Compound  Symmetry  Functional  Other spins edge below the valence band top [eV]  Other spins edge above the conduction band bottom [eV]
CsNpVBr6  P312  r2SCAN+U  1.70  0.80
BaFe3O12P3  #74  r2SCAN+U  1.02  2.61
B4CoF3KO6  #14  r2SCAN+U  0.24  2.06
KNpS3Zn  #63  r2SCAN+rVV10  2.29  0.30